Calculated properties

monoclinic HfO2 (P21/c), interstitial Li, charge 0, spin 1/2, about C1 symmetry, nucleus: Hf with 7 O at 2.03 to 2.25 Å, 3.65 Å from the atom with the most spin | PBEsol on HSE06 geometries (remark: hardly checked against measurements for such a metal; this charge is never the stable one; the orbital term is left out, and may be large; the isotropic part lacks core polarization) | isotropic hyperfine coupling constant of ¹⁷⁷Hf: 7.73 MHz | axial hyperfine constant b of hafnium-177 with A∥ = a + 2b: -0.35 MHz
thermal ALD of Mo on Mo(110) using CpMo(CO)2(NO) followed by HCHO, doses: 10 Pa for 2 s then 100 Pa for 10 s, with 5 s purges | a mean-field microkinetic model on RPBE//rev-vdW-DF2 (worse than guessing on published processes) (remark: this model missed its lab check; the model has no sink for the precursor's carbon, so any that stays limits growth; saturation is unsure, as dense layers rebuild the surface; no growth of Mo, with solid C favoured; that may be false, as this functional puts deposition too far uphill) | net per-cycle Mo growth at 100 °C: 0.00 atoms/nm² | net per-cycle Mo growth at 200 °C: 0.00 atoms/nm² | net per-cycle Mo growth at 300 °C: 0.00 atoms/nm² | net per-cycle Mo growth at 400 °C: 0.00 atoms/nm²
gas-phase reaction Al(CH3)ClI → AlCl + CH3I | PBE0-D3(BJ) (remark: the same calculation in ωB97M-V missed its lab check on main-group barriers) | ΔH‡_298 (single step): 378.1 kJ/mol | activation entropy at 298 K and 1 bar (one step): -5 J/(mol K)
porous carbon-doped oxide (SiCOH) with a methyl-to-silicon ratio of 2:3 (Si27C18O45H54 supercell), one Cl2 molecule, at one cell's lowest site, centred 2.94 Å from the nearest atom of the undisturbed glass, closest contact Cl to O 2.80 Å | r2SCAN on r2SCAN+rVV10 geometries (remark: not checked against measurements; the glass is a bond-switching model; for the intact gas, which may also react with the glass) | solution energy E_sol (gas-phase reference, negative = bound): -0.21 eV
GaN, Be_Ga defect, charge -1, no free-carrier scattering, 1e20 defects/cm³ | PBEsol (partly with r2SCAN force constants) + T-matrix and Boltzmann transport (remark: the same calculation in r2SCAN missed its lab check on dopants that give free carriers; the defect's scattering is probably a little low) | defect contribution to the mean phonon scattering rate at 1 THz: 0.040 ns⁻¹ | defect contribution to the mean phonon scattering rate at 1.5 THz: 0.20 ns⁻¹ | defect contribution to the mean phonon scattering rate at 2 THz: 0.63 ns⁻¹ | defect contribution to the mean phonon scattering rate at 3 THz: 2.9 ns⁻¹ | defect contribution to the mean phonon scattering rate at 4 THz: 13 ns⁻¹ | defect contribution to the mean phonon scattering rate at 6 THz: 57 ns⁻¹
reduced-density amorphous InGaZnO4 (ρ = 4.75 g cm⁻³), O atom (bonded to 1 In, 1 Ga and 2 Zn; 3.48 Å from the defect) at an O vacancy (charge +2; the missing O was bonded to 2 Ga and 1 Zn; nearest metals Ga at 2.5 Å, Ga at 2.9 Å, Zn at 3.0 Å, Ga at 3.6 Å and In at 3.8 Å) | r2SCAN (remark: not checked against measurements; a learned potential made the glass; without the cell's charged background, about 0.2 eV higher per unit of positive charge; with the core hole its sign may differ) | initial-state oxygen 1s core-electron binding energy minus its mean value in the film without defects: 0.63 eV | initial-state O 1s core-level binding energy shift relative to the same atom in the defect-free structure: 0.15 eV
amorphous InZnO_x (In/Zn = 2/1), O atom (bonded to 4 In; to 3 In without the defect; 3.34 Å from the defect) at interstitial H (charge -1; as H on metal; nearest metals In at 1.8 Å, In at 1.9 Å, Zn at 2.9 Å, In at 3.0 Å and Zn at 3.4 Å) | HSE06 on r2SCAN geometries (remark: such values missed their lab check; a learned potential made the glass; usually not the lowest form at this charge) | oxygen-17 quadrupolar coupling C_Q: 2.27 MHz
O-doped InAs (F-43m, 6.25% of As sites substituted, 1.1×10²¹ cm⁻³), periodic array of neutral dopants, at the undoped r2SCAN+rVV10 lattice, no spin-orbit coupling | LAK on r2SCAN geometries (remark: not checked against measurements; its carriers are neither clearly free nor bound; the conduction band edge is ill-defined) | energy of the lowest split conduction-band-edge level in the doped crystal relative to the undoped edge: -0.877 eV | Bloch spectral weight of the lowest-lying level of the split CB edge: 67 % | E(2nd-lowest split CBM level, doped) − E_CBM(undoped): 1.287 eV | CB-edge spectral weight in the 2nd-lowest split level: 26 %